Calculated properties

Formula  Symmetry  Theory  Remark  Net moment [μB/atom]
gamma-Ag3IS  -  DFT (PBE)  -  0.00
Ba4Ca5P6  #157  r2SCAN+rVV10  -  0.00
CaGa2GeMn  #129  DFT (r2SCAN)  -  0.00
Ag3CsK2Sb2  #166  r2SCAN+rVV10  -  0.00
H2PRb2  #8  DFT (r2SCAN)  -  0.00
CLiN2Ta2  #164  DFT (PBE)  -  0.00
Rb5AgO2(CO3)  Pmm2  DFT (r2SCAN)  -  0.00
K2NiSiSe4  P1  r2SCAN+rVV10  -  0.00
AgInTe2  I-42d  HSEsol  -  0.00
AlCrO3  #148  r2SCAN+rVV10  -  0.00
BiCl3Gd2O3  #59  DFT (PBE)  -  0.00
C2EuFe  #38  DFT (r2SCAN)  -  1.25
AlFO4S  #24  DFT (r2SCAN)  -  0.00
As4Mo  #15  DFT (r2SCAN)  -  0.00
OsPdTi2  #123  DFT (PBE)  -  0.00
CrF6KNi  #129  DFT (PBE)  -  0.56
BBeCo  #31  DFT (PBEsol)  -  0.00
B6S  #166  DFT (r2SCAN)  -  0.00
MnO7SbY2  #74  r2SCAN+U  the magnetic order is undecided  0.00
GdIrBi  Pnma  DFT (r2SCAN)  the magnetic order is undecided  0.00
NaMn(CN)3  R-3  DFT (r2SCAN)  -  0.25
Lu4O4SSe  #10  DFT (PBE)  -  0.00
K2CoVCl6  R-3  r2SCAN+U  -  0.60
BaFe2TeSe2  Pm  DFT (r2SCAN)  -  0.00
F5MnRb  #83  r2SCAN+U  -  0.00
C5GdHfTa3  #8  DFT (r2SCAN)  -  0.00
F6In2Zr  #15  DFT (PBE)  -  0.00
Cs3H6In  #166  DFT (r2SCAN)  -  0.00
Al8La2Pd9  #166  DFT (PBE)  -  0.00
Cl6K2V  #139  r2SCAN+U+rVV10  the magnetic order is undecided  0.11
ClH3Si  #14  r2SCAN+D4  -  0.00
ordered Na0.75Li0.25Cl  #221  DFT (r2SCAN)  -  0.00